DFT results

monoclinic Ag1 Ga1 Te3 Zn1 [No. 8] / r²SCAN+rVV10 / electron effective mass: 0.11 m_e
Pt2InBi [P-6m2], (20-21) surface / r2SCAN / surface energy: 0.98 J/m2
rhombohedral C3 Ga2 Ta5 [No. 166], (01-12) surface plane / r2SCAN (remark: on (01−12), with the saddle 0.34 eV below the gas) / barrier to splitting gaseous H2O in r2SCAN: 0.00 eV
tetragonal N5 Ti4 Y1 [No. 87] / r2SCAN / density: 5.55 g/cm³ / energy above competing phases: 147 meV/atom / cohesive energy: 6.48 eV/atom / states at Fermi level: 0.43 per eV per atom
orthorhombic Ba1 O3 Zn2 [No. 71] / G0W0 with the Wannier-Mott model (from r²SCAN) (remark: with the binding by the Wannier-Mott model) / energy of the lowest direct exciton by G0W0 and the Bethe-Salpeter equation: 3.94 eV
monoclinic Sc3 Se2 Si1 [No. 15], (131) surface plane / r2SCAN / work function: 3.49 eV
trigonal Co6 Fe3 Ga2 Ni1 [No. 164] / r2SCAN / density: 8.77 g/cm³ / energy above competing phases: 56 meV/atom / cohesive energy: 4.57 eV/atom / states at Fermi level: 0.25 per eV per atom
Sr2InGe3 [P3m1] / r2SCAN / formation energy: -0.52 eV/atom
rhombohedral In1 Si1 Te3 [No. 148], light: sun, lifetime: 1, gap: HSE06, bands: semilocal / a photovoltaic cell's simulation (drift-diffusion, with HSE06's gap and AMSET on r²SCAN's bands) / cell efficiency in sunlight: 10.2 % / open-circuit voltage in sunlight: 0.49 V / short-circuit current per watt in sunlight: 294 mA/W / fill factor in sunlight: 71 %
B82-Zr2Al [P63/mmc] / PBEsol / bulk modulus: 110 GPa
α-copper indium diselenide / r²SCAN+rVV10 / density: 5.77 g/cm³ / energy above competing phases: -33 meV/atom / cohesive energy: 3.58 eV/atom [observed: density 5.65 g/cm³ (chalcopyrite), cohesive energy 3.239 eV per atom (heat of atomization)]
rhombohedral Ga2 Se1 Sm2 [No. 166] / r2SCAN / density: 7.34 g/cm³ / energy above competing phases: -55 meV/atom / states at Fermi level: 0.23 per eV per atom
cubic In1 Mg3 N1 [No. 221] / r²SCAN+rVV10 / elongation of the equilibrium shape: 1 / flatness of the equilibrium shape: 1 / share of the equilibrium shape on its main form of face: 70 % / mean surface energy of the equilibrium shape: 0.977 J/m² / formation energy of a 5 nm particle: -0.317 eV per atom / sphericity of the equilibrium shape: 0.90
orthorhombic As2 Ba2 Zn1 [No. 72], temperature: 300, doping: 20 / r²SCAN with spin-orbit coupling / conductivity mass with 10²⁰ electrons per cm³ at 300 K: 0.67 mₑ / peak power factor with electrons at 300 K for 10 fs: 4.5 μW/(cm K²) / peak power factor with electrons at 300 K for 10 fs along the best axis: 13.9 μW/(cm K²) / conductivity mass with 10²⁰ holes per cm³ at 300 K: 0.73 mₑ / peak power factor with holes at 300 K for 10 fs: 27.8 μW/(cm K²) / peak power factor with holes at 300 K for 10 fs along the best axis: 62.3 μW/(cm K²)
hexagonal rhodium monotelluride [No. 194], (10-10) surface plane / r²SCAN+rVV10 / work function: 4.79 eV
orthorhombic Cd9 Pd4 Y11 [No. 65], (100) surface plane / r2SCAN / surface energy: 1.22 J/m2